Computed values

Ir1 Rh3 (Pmm2) / PET-OMat-S (machine-learned potential) / volume: 14.2 Å3/atom
Cd3 S5 Se3 Zn5 (Cm) / DFT-PBE / volume: 23.5 Å3/atom
C3 Si5 (P-43m) / MEAM (force field) / volume: 12.8 Å3/atom
elpasolite-type Cs$_2$AgInF$_6$ / PET-MAD-S 1.6 (machine-learned potential) / volume: 18.6 Å3/atom
MoWTe4 (C2/m) / rVV10 / volume: 26.6 Å3/atom
Ba2 O6 Sn1 Ti1 (P4/mmm) / DFT-PBEsol / volume: 13.4 Å3/atom
Al2 As4 Ga2 In1 P1 (Cm) / DFT-PBE / volume: 24.1 Å3/atom
Mg3 S2 Te1 (P31m) / PET-MAD-S 1.6 (machine-learned potential) / volume: 25.9 Å3/atom
As1 Hg1 K2 (P6$_3$/mmc) / DFT-PBEsol / volume: 30.5 Å3/atom
As2 Fe3 Ni1 (Pmn2$_1$) / DFT-PBEsol / volume: 11.9 Å3/atom
C1 Hf1 N2 Zr2 (P-3m1) / PET-MAD-S 1.6 (machine-learned potential) / volume: 12.4 Å3/atom
Al1 Ga3 O6 (R3) / MACE-MPA-0 (machine-learned potential) / volume: 9.6 Å3/atom